First-principles data

Within r²SCAN, CaFe4Si6 (space group I-42m) is found to have a net magnetic moment μ of 0.0 Bohr magnetons per atom.

CeCm3(PO4)4 (space group Cm, monoclinic) was studied in r²SCAN+U, where its per-atom curium 5f orbital population (occupied states) equals 7.1, its centroid of the occupied Cm 5f PDOS (VBM set to zero) equals -2.79 eV, its P 3p orbital occupancy per atom equals 1.0, its centroid of the occupied P 3p PDOS (E_VBM = 0) equals -7.77 eV, its O 2p orbital occupancy per atom equals 4.9 and its centroid of the occupied O 2p PDOS (E_VBM = 0) equals -5.36 eV.